Computed values

## Si(100)-2×1 surface with one NH$_2$ and one H per dimer and all NH$_2$ groups aligned on one side of the row, reaction N-H* + Zr(NMe2)4 → N-Zr(NMe2)3* + HNMe2 (first ligand exchange), A$_{cell}$ = 1.18 nm²
r2SCAN+rVV10 results
remark: this method missed its lab check on barriers
activation barrier (from the adsorbed state): 0.42 eV
transition-state energy (relative to the separated reactants): -0.58 eV
reverse barrier (from the adsorbed products): 0.69 eV
overall barrier (largest rise from any state to a later one, desorption included): 0.71 eV

## amorphous SiO$_2$ surface with an OH density of 4.1 nm⁻², reaction O-H* + O-Mo(NtBu)2(NMe2)* → (O)2Mo(NtBu)2* + HNMe2 (later ligand exchange; following O-H* + Mo(NtBu)2(NMe2)2 → O-Mo(NtBu)2(NMe2)* + HNMe2; the grafted Mo is bonded to one O of the surface), in-plane supercell area 1.45 nm²
ωB97M-V//r2SCAN+rVV10 results
remark: r2SCAN+rVV10 missed its lab check on barriers; may be largely strain; one patch of a glass that a learned potential made
activation barrier: 0.60 eV
reverse barrier (from the adsorbed products): 0.71 eV
overall barrier (largest rise from any state to a later one, desorption included): 0.77 eV

## clean Si(001)-2×1, reaction SiH3CH3(g) → SiH2CH3* + H* (dissociative adsorption; SiH2CH3 goes to the Ge atom and H to the Si atom) at neighbouring atoms of two dimers in one row (bare Si and bare Ge), 2.36 nm² cell
rev-vdW-DF2//r2SCAN+rVV10 results
remark: r2SCAN+rVV10 missed its lab check on barriers; a state with two lone dangling bonds may have a lower, spin-polarized form
activation barrier (from the adsorbed state): 0.55 eV
transition-state energy (relative to the separated reactants): 0.05 eV
reverse barrier: 1.52 eV